DFT results

crystal, symmetry, system, lab value, functional, result
Al2GaB2As5, R3m, fixed InAl2B2As5 cell, -, MACE-MPA-0 (machine-learned potential), lowest optical phonon frequency at Γ (imaginary shown as negative) 48.71 cm^-1
NiPrC2, Amm2, -, -, PBEsol, lowest optical phonon frequency at Γ (imaginary shown as negative) 162.8 cm^-1
GaCuAuMg, F-43m, -, -, SG4, lowest optical phonon frequency at Γ (imaginary shown as negative) 87.94 cm^-1
GeSn2S5Se, P3m1, -, -, rVV10, lowest optical phonon frequency at Γ (imaginary shown as negative) 23.57 cm^-1
Cu2YLa, Fm-3m, -, -, PBEsol, lowest optical phonon frequency at Γ (imaginary shown as negative) 67.97 cm^-1
CdCu2GeSTe3, Cm, -, -, PBEsol, lowest optical phonon frequency at Γ (imaginary shown as negative) 44.30 cm^-1
FeCr3Mo2, R-3m, uniaxial [11-20] strain of -3%, -, PET-OMat-S (machine-learned potential), lowest optical phonon frequency at Γ (imaginary shown as negative) 124.8 cm^-1
Pb3Pt4Ti4Si, Amm2, -, -, PBEsol, lowest optical phonon frequency at Γ (imaginary shown as negative) 64.60 cm^-1
ZnSiAsP, I2_12_12_1, -, -, r²SCAN, lowest optical phonon frequency at Γ (imaginary shown as negative) 93.29 cm^-1; ε∞ (isotropic average) 10.18; n∞ (orientational average) 3.191
Ca2NF, R-3m, -, -, r²SCAN, lowest optical phonon frequency at Γ (imaginary shown as negative) 143.8 cm^-1; average κL at room temperature 5.641 W/m·K; in-plane (⊥ c) lattice thermal conductivity at room temperature 6.839 W/m·K; c-axis κ_lat at room temperature 3.246 W/m·K; lattice thermal conductivity (κxx + κyy + κzz)/3 at room temperature with one isotope per element 5.701 W/m·K
AlCuS2, P6_3/mmc, -, "AlCuS2 (chalcopyrite, I-42d): refractive index 2.4", r²SCAN, lowest optical phonon frequency at Γ (imaginary shown as negative) 26.04 cm^-1; ε∞ (isotropic average) 6.266; n∞ (orientational average) 2.503
RbAsCl3F, P1, -, -, PBEsol, lowest optical phonon frequency at Γ (imaginary shown as negative) 44.37 cm^-1; ε∞ (isotropic average) 2.751; n∞ (orientational average) 1.659
Pt9FeMn2, P-3m1, -, -, PET-OMat-S (machine-learned potential), lowest optical phonon frequency at Γ (imaginary shown as negative) 64.22 cm^-1
C, Fd-3m, -1.5% biaxial strain in the (110) plane, "unstrained C (diamond, Fd-3m): electronic permittivity 5.7, refractive index 2.417 (visible light)", r²SCAN, lowest optical phonon frequency at Γ (imaginary shown as negative) 1335 cm^-1; ε∞ (isotropic average) 5.738; n∞ (orientational average) 2.395
SnLi2O3, Cmmm, uniaxial [100] strain of +1.2%, -, PET-OMat-S (machine-learned potential), lowest optical phonon frequency at Γ (imaginary shown as negative) 226.2 cm^-1
VPd2, Immm, -, -, HSE06, lowest optical phonon frequency at Γ (imaginary shown as negative) 136.6 cm^-1